Task: estimate the transition-state theory on optB88-vdW//r²SCAN+rVV10 result for the reaction Ru(EtCp)2 → C14H17Ru* + H* (by C-H scission; Ru(EtCp)2 = bis(ethylcyclopentadienyl)ruthenium) at a full inhibitor layer of CF3COOH (bound by CF3COOH → C2O2F3* + ½ H2; 6.3 per nm²) on bare Ru(0001) (1.57 nm² cell, gas at 10 Pa) (remark: not checked against measurements; from a constrained structure, not a true saddle; the final products' energy is unknown; the inhibitors move aside, over an unknown barrier; with estimated vibrations).
Answer: log10 of the net rate per site in s⁻¹, ignoring competing reactions (150 °C) -43.5, log10 of the net rate per site in s⁻¹, ignoring competing reactions (250 °C) -35.5 and log10 of the net rate per site in s⁻¹, ignoring competing reactions (350 °C) -30.0

Q: What does transition-state theory on optB88-vdW//r²SCAN+rVV10 give for the reaction Zr(NMe2)4 → C8H23N4Zr* + H* (by C-H scission; Zr(NMe2)4 = tetrakis(dimethylamido)zirconium) at a full inhibitor layer of acetic acid (bound by AcOH → C2H3O2* + ½ H2; 6.7 per nm²) on bare Cu(111) surface (1.48 nm² cell, gas at 10 Pa) (remark: not checked against measurements; an unconfirmed saddle; assumes that the H is carried off; the inhibitors move aside, over an unknown barrier; with estimated vibrations)?
A: The log10 of the net rate per site in s⁻¹, ignoring competing reactions (150 °C) is -9.1, the log10 of the net rate per site in s⁻¹, ignoring competing reactions (250 °C) is -8.2 and the log10 of the net rate per site in s⁻¹, ignoring competing reactions (350 °C) is -7.6.

Task: estimate the transition-state theory on r²SCAN+rVV10 result for the reaction MoO2Cl2 → MoO2Cl* + Cl* at a full inhibitor layer of aniline (bound by aniline + OH* → C6H6N* + H2O; 4.2 per nm²) on amorphous HfO2 with 6.7 OH/nm² (1.19 nm² cell, gas at 10 Pa) (remark: not checked against measurements; an unconfirmed saddle; in the adsorbed product the ligand only bridges to the surface; one patch of a glass that a learned potential made; the product can fall back, so it assumes a further step that takes 1 s; with estimated vibrations).
Answer: log10 of the net rate per site in s⁻¹, ignoring competing reactions (250 °C) -16.3, log10 of the net rate per site in s⁻¹, ignoring competing reactions (400 °C) -15.7 and log10 of the net rate per site in s⁻¹, ignoring competing reactions (550 °C) -15.3

Q: What does transition-state theory on r²SCAN+rVV10 give for the reaction O-H* + AlMe2(OiPr) → O-AlMe(OiPr)* + CH4 (AlMe2(OiPr) = isopropoxodimethylaluminium) on amorphous Al2O3 with 7.2 OH per nm² (1.11 nm² cell, gas at 10 Pa) (remark: this method missed its lab check on sticking probabilities; includes a surface proton's move; one patch of a glass that a learned potential made; the slab has a lower form; with estimated vibrations)?
A: The log10 of the net rate per site in s⁻¹, ignoring competing reactions (150 °C) is 4.2, the log10 of the net rate per site in s⁻¹, ignoring competing reactions (250 °C) is 4.3, the log10 of the net rate per site in s⁻¹, ignoring competing reactions (350 °C) is 4.3 and the log10 of the net rate per site in s⁻¹, ignoring competing reactions (450 °C) is 4.3.

Task: estimate the transition-state theory on rev-vdW-DF2//r²SCAN+rVV10 result for the reaction N-H* + Mo(MeCp)(CO)2(NO) → N-Mo(CO)2(NO)* + MeCpH (Mo(MeCp)(CO)2(NO) = dicarbonyl(methylcyclopentadienyl)(nitrosyl)molybdenum) at a full inhibitor layer of acetylacetone (enol) (bound by Hacac + NH2* → C5H7O2* + NH3; 3.4 per nm²) on NH2/NH-terminated amorphous Si3N4 (4.3 NH2/nm², 4.3 NH/nm²) (1.16 nm² cell, gas at 10 Pa) (remark: not checked against measurements; from a constrained structure, not a true saddle; its edge-sharing tetrahedra may be unusually reactive; one patch of a glass that a learned potential made; the final products' energy is unknown; the slab has a lower form; with estimated vibrations).
Answer: log10 of the net rate per site in s⁻¹, ignoring competing reactions (150 °C) -65.1, log10 of the net rate per site in s⁻¹, ignoring competing reactions (250 °C) -53.1 and log10 of the net rate per site in s⁻¹, ignoring competing reactions (350 °C) -44.9

Task: estimate the transition-state theory on rev-vdW-DF2//r²SCAN+rVV10 result for the reaction MoF5* + H2 → MoHF4* + HF on methylated amorphous SiO2 (a model of SiOCH), with 2.8 Si-CH3 and 1.4 OH per nm², carrying the product of O-H* + MoF6 → O-MoF5* + HF (1.45 nm² cell, gas at 10 Pa) (remark: not checked against measurements; one patch of a glass that a learned potential made; the slab may have a lower form).
Answer: log10 of the net rate per site in s⁻¹, ignoring competing reactions (150 °C) -16.3, log10 of the net rate per site in s⁻¹, ignoring competing reactions (250 °C) -12.8, log10 of the net rate per site in s⁻¹, ignoring competing reactions (350 °C) -10.4 and log10 of the net rate per site in s⁻¹, ignoring competing reactions (450 °C) -8.7

Task: estimate the transition-state theory on optB88-vdW//r²SCAN+rVV10 result for the reaction thiophene → C4H3S* + H* (by C-H scission, with the H going to the surface's N) on bare TiN(100) slab (1.16 nm² cell, gas at 10 Pa) (remark: r2SCAN+rVV10 missed its lab check on sticking probabilities; its electronic state is in doubt; the product can fall back, so it assumes a further step that takes 1 s; with estimated vibrations).
Answer: log10 of the net rate per site in s⁻¹, ignoring competing reactions (150 °C) -15.9, log10 of the net rate per site in s⁻¹, ignoring competing reactions (250 °C) -15.4, log10 of the net rate per site in s⁻¹, ignoring competing reactions (350 °C) -15.0 and log10 of the net rate per site in s⁻¹, ignoring competing reactions (450 °C) -14.8

Q: What does transition-state theory on optB88-vdW//r²SCAN+rVV10 give for the reaction W(CO)6 → W(CO)5* + CO* on bare W(110) (1.13 nm² cell, gas at 10 Pa) (remark: r2SCAN+rVV10 missed its lab check on sticking probabilities; a lower path may exist; other bonds change too; the adsorbed molecule has a nearly broken bond)?
A: The log10 of the net rate per site in s⁻¹, ignoring competing reactions (150 °C) is 4.1, the log10 of the net rate per site in s⁻¹, ignoring competing reactions (250 °C) is 4.0, the log10 of the net rate per site in s⁻¹, ignoring competing reactions (350 °C) is 3.6 and the log10 of the net rate per site in s⁻¹, ignoring competing reactions (450 °C) is 3.2.

Task: estimate the transition-state theory on optB88-vdW//r²SCAN+rVV10 result for the reaction O-H* + Hf(NMe2)4 → O-Hf(NMe2)3* + HNMe2 (Hf(NMe2)4 = tetrakis(dimethylamido)hafnium) at a full inhibitor layer of aniline (bound by aniline + OH* → C6H6N* + H2O; 4.2 per nm²) on Cu2O(100) with a bridging OH density of 5.6 nm⁻², as a model of the native oxide on Cu (1.43 nm² cell, gas at 10 Pa) (remark: not checked against measurements; from a constrained structure, not a true saddle; the final products' energy is unknown; with estimated vibrations).
Answer: log10 of the net rate per site in s⁻¹, ignoring competing reactions (150 °C) -51.8, log10 of the net rate per site in s⁻¹, ignoring competing reactions (250 °C) -43.0 and log10 of the net rate per site in s⁻¹, ignoring competing reactions (350 °C) -36.9

Q: What does transition-state theory on HSE06-D3(BJ)//r²SCAN+rVV10 give for the reaction GeCl4 → GeCl3* + Cl* on H-passivated Si(100)-2×1 with each dimer atom bonded to one H (1.18 nm² cell, gas at 10 Pa) (remark: r2SCAN+rVV10 missed its lab check on sticking probabilities; with estimated vibrations)?
A: The log10 of the net rate per site in s⁻¹, ignoring competing reactions (150 °C) is -23.2, the log10 of the net rate per site in s⁻¹, ignoring competing reactions (250 °C) is -18.7, the log10 of the net rate per site in s⁻¹, ignoring competing reactions (350 °C) is -15.6 and the log10 of the net rate per site in s⁻¹, ignoring competing reactions (450 °C) is -13.3.

Task: estimate the transition-state theory on HSE06-D3(BJ)//r²SCAN+rVV10 result for the reaction Zr(NMe2)4 → Zr(NMe2)3* + NMe2* (with further changes of bonds; Zr(NMe2)4 = tetrakis(dimethylamido)zirconium) on hydroxylated m-ZrO2(-111) with 4.5 bridging OH/nm² (1.33 nm² cell, gas at 10 Pa) (remark: r2SCAN+rVV10 missed its lab check on sticking probabilities; a lower path may exist; includes a rearrangement of the surface; other bonds change too; with estimated vibrations).
Answer: log10 of the net rate per site in s⁻¹, ignoring competing reactions (150 °C) -1.9, log10 of the net rate per site in s⁻¹, ignoring competing reactions (250 °C) 1.0, log10 of the net rate per site in s⁻¹, ignoring competing reactions (350 °C) 3.0 and log10 of the net rate per site in s⁻¹, ignoring competing reactions (450 °C) 3.8

Q: What does transition-state theory on HSE06-D3(BJ)//r²SCAN+rVV10 give for the reaction N-H* + Ru(PhEt)(Et-chd) → N-Ru(Et-chd)(PhEt·H)* (Ru(PhEt)(Et-chd) = (1-ethyl-1,4-cyclohexadiene)(ethylbenzene)ruthenium) on AlN(0001) with three NH2 and one NH3 per four surface Al atoms (1.00 nm² cell, gas at 10 Pa) (remark: r2SCAN+rVV10 missed its lab check on sticking probabilities; a lower path may exist; crowded by its periodic images; includes a surface proton's move; the polar slab has an unscreened field; the product can fall back, so it assumes a further step that takes 1 s; with estimated vibrations)?
A: The log10 of the net rate per site in s⁻¹, ignoring competing reactions (150 °C) is -31.5, the log10 of the net rate per site in s⁻¹, ignoring competing reactions (250 °C) is -26.6, the log10 of the net rate per site in s⁻¹, ignoring competing reactions (350 °C) is -24.9 and the log10 of the net rate per site in s⁻¹, ignoring competing reactions (450 °C) is -23.7.